DFT results

formula, space group, system, method, volume [Å³/atom]
BaMgZn2, R3m, +2% uniaxial strain along [0001], DFT (LDA), 25.5
Te2SeSO8, "Cm, monoclinic", +0.5% axial strain in the [010] direction, DFT-r2SCAN, 15.3